At the r2SCAN+rVV10 level, ZrTiTe4 (space group P2/m) shows a N(E) within ~0.4 eV of E<sub>F</sub> of 0.390 states/eV per atom. At the PBEsol level, a slab model of the (100) surface of InAgCa<sub>2</sub> (slab thickness ca. 10 Å, Miller indices {110} in the underlying cubic lattice, Ba substitution at the outermost Ca positions) shows an electron work function of 2.6 eV. At the r²SCAN level, MgZn6Ga2 (space group Immm) shows an a of 3.052 angstrom, a b-axis length of 7.442 angstrom and a cell length c of 12.82 angstrom. At the vdW-DF level, the neutral point defect Pd<sub>Te</sub> in Pd<sub>7</sub>Te (space group Fm-3m) (supercell of 32 atoms) shows a N(E) within ~0.4 eV of E<sub>F</sub> of 1.398 states/eV per atom. At the PET-OMAD-S (machine-learned potential) level, MoTi<sub>2</sub>P<sub>2</sub> (space group P4/mbm) shows a bulk modulus B of 175 GPa. At the r²SCAN level, the (010) surface of K2AuCoO4 (space group Amm2) (11.1 Å film) shows an E<sub>surf</sub> of 0.3 J m⁻². According to r²SCAN, Cd26FeS27 (space group Fm-3m) has an a of 16.33 angstrom. According to PBEsol+DMFT, the (11-20) MnLa<sub>2</sub>MgO<sub>6</sub> surface (space group R-3) (film 5.5 angstroms in thickness) has a max. long-lived d moment (PM state) of 2.877 Bohr magnetons and a largest instantaneous d-electron local moment of 3.088 Bohr magnetons. According to HSE06, the neutral point defect V<sub>Pd</sub> (8-fold site) in Pd<sub>3</sub>ZrSc<sub>2</sub> (space group P4/mmm) (relative to the pure elements, supercell of 24 atoms) (remark: doubtful: it includes the strain energy of another functional's geometry) has a ΔE<sub>f</sub> of 2.7 eV. At the v2-sregTM level, the point defect Bi<sub>Si</sub> (site 4 of 4) in Si<sub>7</sub>C<sub>5</sub>Ge<sub>2</sub> (space group I-4m2) (Bi doping level: 14.3%) (remark: doubtful) shows a N(E) within ~0.4 eV of E<sub>F</sub> of 0.256 states/eV per atom. At the WC level, OsFe<sub>2</sub>ZrB<sub>2</sub> (space group Cmmm) shows a theoretical band-gap energy of 0.0 eV. At the r2SCAN+rVV10 level, the (11-20) Mn<sub>2</sub>PbCl<sub>6</sub> surface (space group P-31m) (film 12.9 angstroms in thickness) shows an E<sub>vac</sub> − E<sub>CBM</sub> of 3.6 eV.